Computed values

Compound & Space group & System & Theory & Remark & Result \\
\hline
entrance-channel complex of the gas-phase Ta(NH$_{2}$)F$_{4}$ + NH$_{3}$ → Ta(NH$_{2}$)$_{2}$F$_{3}$ + HF protolysis & - & in the singlet electronic state & PBE0-D3(BJ)//ωB97X-D3(BJ) & not checked against measurements & enthalpy at 298 K with respect to the infinitely separated reactants -96.9 kJ/mol \\
α-Al2O3 & R-3c & interstitial Ni, net spin 1 μB at charge +1 and 0 μB at charge 0 & r²SCAN + one-dimensional multiphonon theory with HSE06 coupling & one vibration describes it poorly; near or past the s-wave limit, so it only shows fast capture; such values missed their lab check badly, and real capture can be far faster & direct multiphonon electron capture cross-section at 300 K, charge state +1 5.1e-12 cm² \\
Mo(110) with no preadsorbed species & - & band of the S-C stretch of CH2 bonded to C and S (one mode per cell) at the reacting site after the step EtSH → SEt* + H* (EtSH dissociates at a bond to H), cell area 1.1 nm² & rev-vdW-DF2 & the product may have lower forms & mean internuclear distance r of the bonds taking part in the stretch 1.862 Å \\
initially bare Nb(110), after adsorbing 3.3 F per nm² & - & reaction 1/2 F2(g) → F(surface), 0.92 nm² cell & r²SCAN+rVV10 & this method missed its lab check & integral reaction energy at this coverage, averaged from zero coverage -5.15 eV; average ΔE of reaction over the coverage range from 1.1 per nm² to the present coverage -5.19 eV \\
zircon-type ZrSiO$_{4}$ & - & Al at the Si position (Al$_{\mathrm{Si}}$), charge +1, spin 1, about C2 symmetry, nucleus: Zr with 8 O at 2.06 to 2.30 Å, 2.22 Å from the atom with the most spin, mean of 2 alike & DD-PBE0 on HSE06 geometries & a lower, rearranged state exists; the isotropic part lacks core polarization & anisotropic component (A∥ − A$_{iso}$)/2 of the ⁹¹Zr hyperfine tensor 0.25 MHz \\
wurtzite AlN & P63mc & Zn on Al's site, charge 0, spin 1/2, about C3v symmetry, nucleus: Zn with 4 N at 1.97 to 2.23 Å, part of the defect, 2.23 Å from the atom with the most spin & DD-PBE0 on HSE06 geometries & the isotropic part lacks core polarization & isotropic hyperfine coupling constant of ⁶⁷Zn -49.3 MHz; axial component (A∥ − A$_{iso}$)/2 of the ⁶⁷Zn hyperfine tensor 8.73 MHz \\
Ru2Al3 & I4/mmm & free-standing 1.21 nm diameter [110] nanowire, 37 atoms per repeat, as Al22Ru15 & DFT-r2SCAN & this method missed its lab check on elements' work functions; magnetic here, unlike the bulk, perhaps spuriously & Φ 4.24 eV \\
polar orthorhombic (Pca2_1) Hf$_{0.5}$Zr$_{0.5}$O$_{2}$, Gd on 6.25% of cation sites, Ge on 3.12% of cation sites, compensating O vacancies on 1.56% of O sites & - & 0 GPa, Zr$_{15}$Hf$_{14}$Gd$_{2}$GeO$_{63}$ quasirandom supercell, single configuration & DFT (LDA) & not checked against measurements & isotropic aggregate bulk modulus, (K$_{V}$ + K$_{R}$)/2 217 GPa; modulus of rigidity (Hill average) 95 GPa \\